At the r2SCAN meta-GGA level, Zr<sub>2</sub>CoGe<sub>2</sub> in C2/m, #12 shows a lattice constant a of 9.886 angstrom, a lattice parameter b of 3.962 angstrom, a unit-cell parameter c of 9.645 angstrom, a mass density of 7.663 g/cm3, a mean nearest-neighbour distance of 2.502 angstrom and a β (conventional cell) of 117.5 °.
According to DFT (PBEsol), HfTiCu<sub>3</sub> in P4mm, #99 has a lattice constant a of 3.173 angstrom, a unit-cell parameter c of 14.21 angstrom, a mass density of 9.679 g/cm3 and a mean nearest-neighbour distance of 2.597 angstrom.
At the r2SCAN meta-GGA level, HfTi2Zn2Al2 in C2/m (+0.75% biaxial strain in the (001) plane) shows a lattice constant a of 8.429 angstrom, a lattice parameter b of 5.882 angstrom, a unit-cell parameter c of 9.515 angstrom, a mass density of 6.626 g/cm3, a mean nearest-neighbour distance of 2.660 angstrom and a minimum distance from Ti to its nearest neighbors of 2.807 angstrom.
At the HSE06 hybrid DFT level, B<sub>7</sub>As<sub>3</sub>Sb<sub>4</sub> in R3, #146 (biaxial ε<sub>∥</sub> = -2.4%, (0001) plane) shows a lattice constant a of 9.186 angstrom, a unit-cell parameter c of 8.773 angstrom, a mass density of 6.119 g/cm3, a mean nearest-neighbour distance of 2.099 angstrom, a minimum distance from Sb to its nearest neighbors of 2.184 angstrom and a maximum distance from Sb to its first-shell neighbors of 2.253 angstrom.